Simulation summary

MACE-MPA-0+D3(BJ) (machine-learned potential) run on MgZn₂O₃ (Cm), neutral vacancy on the magnesium sublattice (site 2 of 2), 36-atom supercell, elemental reference states finished: E_f = 7.00 eV
GGA-PBEsol run on Sr₂MnO₄ (I4/mmm), neutral oxygen self-interstitial, 28-atom supercell, elemental reference states finished: E_f = 1.07 eV
PET-OMat-S (machine-learned potential) run on Ti₂CN (R3̄m), neutral carbon-on-nitrogen antisite defect, in-plane biaxial strain of +1.5%, (0001) orientation (pseudocubic {111}), 28-atom simulation cell, elemental phases as reference finished: E_f = 1.81 eV
GGA-PBEsol run on Sc₂PbSnO₆ (R3), neutral interstitial hydrogen, 30-atom supercell, elemental reference states finished: E_f = 0.90 eV